Simulation summary

Crystal; Space group; Method; Volume per atom [Å³ per atom]
InGaSeTe; R3m, rhombohedral; HSE06+D3(BJ); 28.4